Simulation summary

formula	space group	case	theory	average DOS within approximately ±0.4 eV of the Fermi level [states/eV per atom]
Nb3Au	P4/mmm	Ag substituting for Au, 1 in 8	r2SCAN+SOC	0.862
TiCoSi	P6̄2m	lithium on the cobalt site (Li_Co), substitution level 1/9	DFT-PBEsol	0.702